{"compound": "La₅Ga₂Sn", "space_group": "I4/mcm", "system": "neutral antisite Ga on the La sublattice (6-fold site), 32-atom cell", "method": "r2SCAN", "average outward breathing displacement of the defect's nearest neighbours [Å]": 0.035, "maximum displacement of a host atom from its unrelaxed position [Å]": 0.779}
{"compound": "In₉Sn₂Bi", "space_group": "P4/mmm", "system": "neutral In vacancy defect (site 1 of 4), 24-atom cell", "method": "r2SCAN", "average outward breathing displacement of the defect's nearest neighbours [Å]": -0.035, "maximum displacement of a host atom from its unrelaxed position [Å]": 0.070}
{"compound": "Nb₃Co", "space_group": "Pm3̄n", "system": "neutral antisite Co on the Nb sublattice, 32-atom cell", "method": "r2SCAN", "average outward breathing displacement of the defect's nearest neighbours [Å]": -0.039, "maximum displacement of a host atom from its unrelaxed position [Å]": 0.113}
{"compound": "Ti₄SiC₂As", "space_group": "P6̄m2", "system": "neutral Ti vacancy defect (site 1 of 2), 32-atom cell", "method": "r2SCAN", "average outward breathing displacement of the defect's nearest neighbours [Å]": 0.115, "maximum displacement of a host atom from its unrelaxed position [Å]": 0.117}
{"compound": "YbPt₂B", "space_group": "P6₂22", "system": "neutral Yb vacancy defect, 36-atom cell", "method": "r2SCAN", "average outward breathing displacement of the defect's nearest neighbours [Å]": -0.026, "maximum displacement of a host atom from its unrelaxed position [Å]": 0.128}
{"compound": "RhPdCuIn", "space_group": "F4̄3m", "system": "neutral In vacancy defect, 32-atom cell", "method": "r2SCAN", "average outward breathing displacement of the defect's nearest neighbours [Å]": -0.144, "maximum displacement of a host atom from its unrelaxed position [Å]": 0.203}
{"compound": "MgRh₄Ge₆", "space_group": "I4̄2m", "system": "neutral Ge vacancy defect (site 2 of 2), 33-atom cell", "method": "r2SCAN", "average outward breathing displacement of the defect's nearest neighbours [Å]": 0.099, "maximum displacement of a host atom from its unrelaxed position [Å]": 0.378}
{"compound": "ScHf₅N₅", "space_group": "P1̄", "system": "neutral Hf vacancy defect (site 3 of 3), 33-atom cell", "method": "r2SCAN", "average outward breathing displacement of the defect's nearest neighbours [Å]": 0.113, "maximum displacement of a host atom from its unrelaxed position [Å]": 0.142}
{"compound": "Hf₂PdNiSi₄", "space_group": "Pm", "system": "neutral antisite Pd on the Si sublattice (site 3 of 4), 32-atom cell", "method": "r2SCAN", "average outward breathing displacement of the defect's nearest neighbours [Å]": 0.054, "maximum displacement of a host atom from its unrelaxed position [Å]": 0.229}
{"compound": "V₆MoFe", "space_group": "Pm3̄", "system": "neutral Fe vacancy defect, 32-atom cell", "method": "r2SCAN", "average outward breathing displacement of the defect's nearest neighbours [Å]": 0.063, "maximum displacement of a host atom from its unrelaxed position [Å]": 0.069}
{"compound": "ScTiCu₄Al₂", "space_group": "Fddd", "system": "neutral antisite Ti on the Al sublattice, 32-atom cell", "method": "r2SCAN", "average outward breathing displacement of the defect's nearest neighbours [Å]": 0.011, "maximum displacement of a host atom from its unrelaxed position [Å]": 0.036}
{"compound": "Y2Ir5P2", "space_group": "P4/mmm", "system": "neutral Ir vacancy (12-fold site), 36-atom cell", "method": "r2SCAN", "average outward breathing displacement of the defect's nearest neighbours [Å]": -0.577, "maximum displacement of a host atom from its unrelaxed position [Å]": 0.709}
{"compound": "ordered ZnS₀.₅Se₀.₅", "space_group": "Pmc2₁", "system": "neutral Zn vacancy defect (site 4 of 4), 32-atom cell", "method": "r2SCAN", "average outward breathing displacement of the defect's nearest neighbours [Å]": -0.024, "maximum displacement of a host atom from its unrelaxed position [Å]": 0.132}
{"compound": "ordered AlP₀.₅As₀.₂₅Sb₀.₂₅", "space_group": "I4̄", "system": "neutral antisite Al on the As sublattice, 40-atom cell", "method": "r2SCAN", "average outward breathing displacement of the defect's nearest neighbours [Å]": 0.091, "maximum displacement of a host atom from its unrelaxed position [Å]": 0.205}
{"compound": "ordered In₀.₈Al₀.₂P₀.₄As₀.₆", "space_group": "P1", "system": "neutral In vacancy defect (site 2 of 4), 30-atom cell", "method": "r2SCAN", "average outward breathing displacement of the defect's nearest neighbours [Å]": -0.129, "maximum displacement of a host atom from its unrelaxed position [Å]": 0.256}
{"compound": "Sc₄IrPd₃", "space_group": "P4/mmm", "system": "neutral Sc vacancy defect (next to 8 Pd and 6 Sc), 32-atom cell", "method": "r2SCAN", "average outward breathing displacement of the defect's nearest neighbours [Å]": -0.014, "maximum displacement of a host atom from its unrelaxed position [Å]": 0.093}
{"compound": "ordered AlP₀.₂₅As₀.₇₅", "space_group": "I4̄2m", "system": "neutral antisite Al on the As sublattice (site 2 of 2), 64-atom cell", "method": "r2SCAN", "average outward breathing displacement of the defect's nearest neighbours [Å]": 0.109, "maximum displacement of a host atom from its unrelaxed position [Å]": 0.125}
{"compound": "ScAgTe₂", "space_group": "P2/m", "system": "neutral Sc vacancy defect (site 1 of 2), 32-atom cell", "method": "PBEsol", "average outward breathing displacement of the defect's nearest neighbours [Å]": -0.097, "maximum displacement of a host atom from its unrelaxed position [Å]": 0.145}
{"compound": "GaAl₅P₅As", "space_group": "P3m1", "system": "neutral P vacancy defect (site 5 of 5), 48-atom cell", "method": "r2SCAN", "average outward breathing displacement of the defect's nearest neighbours [Å]": -0.166, "maximum displacement of a host atom from its unrelaxed position [Å]": 0.485}
{"compound": "Hg₅O₄Cl₂", "space_group": "Ibam", "system": "neutral Hg vacancy defect (site 1 of 3), 44-atom cell", "method": "r2SCAN", "average outward breathing displacement of the defect's nearest neighbours [Å]": 0.158, "maximum displacement of a host atom from its unrelaxed position [Å]": 0.219}
{"compound": "Pb₂CdSnSe₄", "space_group": "R3̄m", "system": "neutral Pb vacancy defect, 32-atom cell", "method": "r2SCAN", "average outward breathing displacement of the defect's nearest neighbours [Å]": 0.141, "maximum displacement of a host atom from its unrelaxed position [Å]": 0.269}
{"compound": "Sc₂PdZn₅", "space_group": "P2₁/m", "system": "neutral Zn vacancy defect (10-fold site), 32-atom cell", "method": "PBEsol", "average outward breathing displacement of the defect's nearest neighbours [Å]": -0.198, "maximum displacement of a host atom from its unrelaxed position [Å]": 1.399}
{"compound": "ordered ScHf₀.₇₅Zr₀.₂₅N₂", "space_group": "R3̄m", "system": "neutral antisite Zr on the Hf sublattice, 32-atom cell", "method": "r2SCAN", "average outward breathing displacement of the defect's nearest neighbours [Å]": 0.026, "maximum displacement of a host atom from its unrelaxed position [Å]": 0.026}
{"compound": "Au4Cu3In", "space_group": "C2/m", "system": "neutral Cu vacancy (next to 8 Au and 4 Cu), 32-atom cell", "method": "r2SCAN", "average outward breathing displacement of the defect's nearest neighbours [Å]": -0.040, "maximum displacement of a host atom from its unrelaxed position [Å]": 0.126}